Task: estimate the r2SCAN+rVV10 result for an m-Hf₀.₅Zr₀.₅O₂ (1̄11) slab in vacuum (P21/c, 6 cation layers) (Hf and Zr in alternate planes, with 2 H2O taken up on each face, doped with 2 Y for Hf and 1 O vacancy per 44 Å² cell, dopants in the middle layers) (remark: not checked against measurements).
Answer: E_sol (from bixbyite Y₂O₃, releasing m-HfO₂) 0.739 eV per Y